At the PBEsol+DMFT level, the (10-11) surface of Fe4Ni (R-3m) (6.3 Å film) shows a long-time d-shell moment in the paramagnet (maximum over sites) of 2.638 μB and a largest instantaneous d-shell moment m$_{inst}$ of 2.812 μB.